DFT results

According to DFT (r2SCAN), Fe2AlSi3 (P4/nmm) has a V/N of 13 A^3/atom. At the DFT-PBE level, BaCe4Rh5 (P21/m) (no spin) shows a V/N of 24 A^3/atom. According to DFT-PBEsol, CoB3S3 (Cmc21) has a V/N of 11 A^3/atom. According to r2SCAN+rVV10, Y2Te3 (Fddd) has a V/N of 35 A^3/atom.